{"formula": "CaF2Na2O7Si2Zr", "sg": "P21/c", "case": "lithium on the calcium site", "xc": "r²SCAN with HSE06 band edges", "remark": "further charges may be stable", "charge-state transition level (0/−) referenced to the VBM [eV]": 2.08, "charge-state transition level (0/−) under the CBM [eV]": 4.65}
{"formula": "Ag2HgSSnTe3", "sg": "Cm", "case": "tin vacancy defect", "xc": "r²SCAN+rVV10 with HSE06 band edges", "charge-state transition level (2+/+) referenced to the VBM [eV]": 0.32, "charge-state transition level (2+/+) under the CBM [eV]": 0.24, "charge-state transition level (+/0) referenced to the VBM [eV]": 0.32, "charge-state transition level (+/0) under the CBM [eV]": 0.23}
{"formula": "2H-WSe2", "sg": "P63/mmc", "case": "Pt on W's site", "xc": "r²SCAN+rVV10 with HSE06 band edges", "charge-state transition level (+/0) referenced to the VBM [eV]": 0.22, "charge-state transition level (+/0) under the CBM [eV]": 1.28, "charge-state transition level (0/−) referenced to the VBM [eV]": 0.80, "charge-state transition level (0/−) under the CBM [eV]": 0.70, "charge-state transition level (−/2−) referenced to the VBM [eV]": 1.38, "charge-state transition level (−/2−) under the CBM [eV]": 0.12}
{"formula": "Cu2HgS3SeSn", "sg": "Cm", "case": "fluorine on the selenium site", "xc": "r²SCAN with HSE06 band edges", "charge-state transition level (+/0) referenced to the VBM [eV]": 0.61, "charge-state transition level (+/0) under the CBM [eV]": 0.01}
{"formula": "P6S18Zn4", "sg": "C2/m", "case": "nitrogen on the sulfur site, Wyckoff 4i, at 0.4 0 0.12 in direct coordinates", "xc": "HSE06", "charge-state transition level (+/−) referenced to the VBM [eV]": 0.90, "charge-state transition level (+/−) under the CBM [eV]": 1.87}
{"formula": "brannerite-type MgO6V2", "sg": "C2/m", "case": "aluminum on the magnesium site", "xc": "HSE06", "charge-state transition level (+/0) referenced to the VBM [eV]": 3.57, "charge-state transition level (+/0) under the CBM [eV]": 0.58}
{"formula": "Se3SrTe", "sg": "Pnma", "case": "tellurium vacancy defect", "xc": "r²SCAN+rVV10 with HSE06 band edges", "charge-state transition level (2+/0) referenced to the VBM [eV]": 0.11, "charge-state transition level (2+/0) under the CBM [eV]": 0.23}
{"formula": "CdS3Zn2", "sg": "Cc", "case": "sulfur-on-cadmium antisite defect", "xc": "r²SCAN with HSE06 band edges", "charge-state transition level (−/2−) referenced to the VBM [eV]": 2.09, "charge-state transition level (−/2−) under the CBM [eV]": 0.73}
{"formula": "As2O6Sr", "sg": "P-31m", "case": "nitrogen on the oxygen site", "xc": "HSE06", "charge-state transition level (+/0) referenced to the VBM [eV]": 1.29, "charge-state transition level (+/0) under the CBM [eV]": 4.30, "charge-state transition level (0/−) referenced to the VBM [eV]": 3.09, "charge-state transition level (0/−) under the CBM [eV]": 2.50}
{"formula": "AlCuSSe", "sg": "I212121", "case": "fluorine on the sulfur site", "xc": "HSE06", "charge-state transition level (+/−) referenced to the VBM [eV]": 1.92, "charge-state transition level (+/−) under the CBM [eV]": 0.71}
{"formula": "zincblende GaP", "sg": "F-43m", "case": "cadmium on the gallium site complexed with an interstitial hydrogen atom", "xc": "HSE06", "charge-state transition level (0/2−) referenced to the VBM [eV]": 1.95, "charge-state transition level (0/2−) under the CBM [eV]": 0.29}
{"formula": "Rb2ScTbTe4", "sg": "P2/m", "case": "tellurium vacancy defect, Wyck. 2n, x/a = 0.28, y/b = 0.5, z/c = 0.31", "xc": "DD-RSH-CAM", "remark": "further charges may be stable; 4f levels left out", "charge-state transition level (2+/+) referenced to the VBM [eV]": 1.38, "charge-state transition level (2+/+) under the CBM [eV]": 0.73}
{"formula": "CdMoO6Te", "sg": "P-421m", "case": "fluorine on the oxygen site, reduced coordinates (0.18, 0.68, 0.43), position 4e", "xc": "r²SCAN+rVV10 with HSE06 band edges", "remark": "further charges may be stable", "charge-state transition level (+/0) referenced to the VBM [eV]": 2.96, "charge-state transition level (+/0) under the CBM [eV]": 1.36}
{"formula": "Cs2Ba3Cu2Sb2S10", "sg": "C2/m", "case": "Br on S's site, site 8j at 0.17 0.26 0.23", "xc": "HSE06", "charge-state transition level (+/−) referenced to the VBM [eV]": 0.98, "charge-state transition level (+/−) under the CBM [eV]": 1.44}
{"formula": "InMg2N4Sb", "sg": "Pmn21", "case": "interstitial hydrogen atom", "xc": "r²SCAN with HSE06 band edges", "charge-state transition level (+/0) referenced to the VBM [eV]": 2.21, "charge-state transition level (+/0) under the CBM [eV]": 0.03}
{"formula": "As3LaZn3", "sg": "Pnma", "case": "interstitial hydrogen atom", "xc": "HSE06", "charge-state transition level (+/0) referenced to the VBM [eV]": 0.44, "charge-state transition level (+/0) under the CBM [eV]": 0.00}